DFT results

Calculations on cubic perovskite PZO with HSEsol yield a computed band-gap energy of 3.40 eV.

Calculations on Li2BiSbS4 in Pmma (at 0.5 GPa) with r2SCAN+rVV10 yield a volume of 20.4 Å3/atom.

With PET-OMAD-S+D3(BJ) (machine-learned potential), we obtain for tetragonal Sc₃AlN₄ in P4/mmm (under uniaxial strain of -1.2% in the [110] direction) a lowest optical-branch frequency at the BZ center (negative for an imaginary mode) of 132.5 cm⁻¹.

Calculations on rhombohedral Ca₂Hg₃Sn in R3̄m with WC (remark: doubtful: the k-mesh, or the interpolation on it, may be too coarse) yield a DOS within ~0.2 eV of EF of 0.483 states/eV per atom.